- Bi₂CdS₄ in C2/m, no. 12: r2SCAN+rVV10 net magnetic moment 0.00 μB per atom
- NaCoF3 in Pnma: a study of an altermagnet's splitting in HSE06 (with r2SCAN+U's k-mesh correction) mean altermagnetic splitting in HSE06 0.002 eV
- Ba₃Mn₂Sb₂F₄ in I4/mmm, no. 139: PBE net magnetic moment 0.00 μB per atom
- manganese dioxide in Fddd, no. 70: r2SCAN formation energy -1.92 eV per atom [experiment: MnO2 (phase not stated): formation enthalpy = -124.5 kcal/mol (298 K, crystalline)]
- LiRhBi in F-43m: r2SCAN net magnetic moment 0.00 μB per atom
- sodium bromate in P2₁3, no. 198: DD-r2SCANH with spin-orbit coupling calculated band gap 8.49 eV [experiment: optical gap = 4.85 eV (single crystal, fundamental absorption, indirect transitions, optical absorption)]
- Rb₂NaAu₃Bi₂ in P2/m, no. 10: r2SCAN+rVV10 density 8.25 g/cm³, cohesive energy 2.78 eV/atom
- CmB₂C₂ in P4/mbm, no. 127: r2SCAN density 9.05 g/cm³, energy above competing phases -63 meV/atom, cohesive energy 6.72 eV/atom, states at Fermi level 0.17 per eV per atom
- NaBrF2 in R-3m: PBE net magnetic moment 0.00 μB per atom
- V₃Cr₂Al₂C₃ in R-3m, no. 166: r2SCAN volume 11.3 Å³ per atom
- chlorine in Cmce, no. 64: derived from diffusion Monte Carlo on cohesion (with LDA's fixed nodes, against r2SCAN+rVV10) lowering of the cohesive energy by diffusion Monte Carlo 0.09 eV per atom
- Sr₂CoTcO₆ in P-1, no. 2: r2SCAN+U largest atomic moment 2.62 μB, magnetisation 0.00 T, lead of parallel spins over the best other order -5.8 meV per magnetic atom